Calculated properties

r2SCAN, for the best-conducting or the mean polarisation run on Be₁₅Cu₈Ti₆ [Fm-3m, #225] (remark: above a zero of ε1 at 0.74 eV that is too damped to count) finished: lowest plasmon energy for the electric field along the most conductive direction or averaged over directions = 16.82 eV